Calculated properties

Ti$_3$Pd$_4$Zn$_2$ intermetallic (space group C2/m) | r2SCAN meta-GGA | principal EFG component V$_{zz}$ at the Zn site: -3.73 ×10²¹ V/m² | (V$_{xx}$ − V$_{yy}$)/V$_{zz}$ at the Zn site: 0.13 | absolute value of eQV_zz/h at the zinc nucleus: 11.0 MHz | maximum zinc nuclear quadrupole resonance (NQR) frequency: 3.29 MHz
MnScCl5 (space group C2/c) | r2SCAN+U+rVV10 | effective electron mass m*$_e$ (∥ [101]): 1.1 m_0 | effective electron mass at 2° to the [10−1] direction: 32 m_0
K$_8$AuI$_4$Br$_3$ (space group R-3m) | r2SCAN+rVV10 | bromine 4p occupation number per atom: 5.8 | barycentre of the filled part of the Br 4p band referenced to the valence band edge E$_v$: -1.44 eV
Ba$_7$Sb$_3$O$_2$ (space group I4/mmm) | r2SCAN+rVV10 | DOS at E$_F$ with SOC: 0.40 per eV per atom
CsCuMnSe$_3$ (cesium copper manganese selenide) (space group P2$_1$/m) | r2SCAN+rVV10 | ρλ along the worst axis: 245 ×10⁻¹⁶ Ω m² | degree of transport spin polarisation: 56 %
Ca2RhSnO6 (space group P2_1/c) | r2SCAN meta-GGA | energy above the ground-state hull: 51 meV/atom | energy of cohesion: 5.15 eV/atom | density: 5.57 g/cc | energy of formation including the spin-orbit interaction: -2.158 eV/atom
Ba5Bi2OSe (space group P4/mmm) | r2SCAN+rVV10 | modulus of rigidity: 21.6 GPa | Young's modulus E: 54.0 GPa | Poisson's coefficient ν: 0.25 | density: 5.91 g/cc | modulus of hydrostatic compression: 36.5 GPa | universal elastic anisotropy (A$_U$): 0.15
HfCrSb$_4$ (hafnium chromium antimonide) (space group Cm) | r2SCAN meta-GGA | d ln M/d ln V: 0.91 | modulus of hydrostatic compression: 58.6 GPa